Computed values

Within r2SCAN, SrLu2O4 (Pnma) (300 K) is found to have an ω at 50% κ_ph accumulation of 61 cm⁻¹ and an ω at 90% κ_ph accumulation of 148 cm⁻¹. Within HSE06 with spin–orbit coupling, K4ZnAs2 (R-3m) is found to have an a-axis electrical conductivity per relaxation time σ/τ of the undoped material at 900 K of 0.0025 ×10¹⁸ per Ω m s and an intrinsic c-axis conductivity normalised by the relaxation time τ at 900 K of 0.0027 ×10¹⁸ per Ω m s. Conduction electrons in RhSnTe (P21/c) was studied in HSE06 with spin–orbit coupling, where its S at carrier concentration 1e+18 cm⁻³ and T = 300 K equals -497 uV/K, its S at carrier concentration 1e+19 cm⁻³ and T = 300 K equals -313 uV/K, its S at carrier concentration 1e+20 cm⁻³ and T = 300 K equals -167 uV/K and its S at carrier concentration 1e+21 cm⁻³ and T = 300 K equals -57 uV/K. Within r2SCAN+U, the 1s core orbital of oxygen in wolframite-type NiMoO4 is found to have a core-electron binding energy (CEBE) measured from the VB top of 528.13 eV. Within HSE06 with spin–orbit coupling, electrons in ZrNI (R-3m) is found to have a (PF/τ)_max (300 K) of 12 ×10¹⁰ W/(m K² s), a (PF/τ)_max (600 K) of 23 ×10¹⁰ W/(m K² s) and a (PF/τ)_max (900 K) of 35 ×10¹⁰ W/(m K² s). Within r2SCAN with spin–orbit coupling, holes in the valence band of BaCaTa2O7 (Immm) is found to have a S at carrier concentration 1e+18 cm⁻³ and T = 600 K of 700 uV/K, a S at carrier concentration 1e+19 cm⁻³ and T = 600 K of 502 uV/K, a S at carrier concentration 1e+20 cm⁻³ and T = 600 K of 302 uV/K and a S at carrier concentration 1e+21 cm⁻³ and T = 600 K of 103 uV/K. Th3Sb4 (I-43d) (at 600 K) was studied in r2SCAN+rVV10, where its heat-carrier mean free path (median) equals 16 nm, its median v_g (heat carriers) equals 1.8 km/s and its median phonon scattering time for heat-carrying modes equals 8.6 ps. Sr6InCr(BO3)6 (R-3) was studied in r2SCAN+U, where its mean phonon frequency ⟨ω⟩ for Sr atoms equals 139 cm⁻¹, its mean phonon frequency ⟨ω⟩ for In atoms equals 170 cm⁻¹, its mean phonon frequency ⟨ω⟩ for Cr atoms equals 326 cm⁻¹, its mean phonon frequency ⟨ω⟩ for B atoms equals 898 cm⁻¹ and its mean phonon frequency ⟨ω⟩ for O atoms equals 478 cm⁻¹.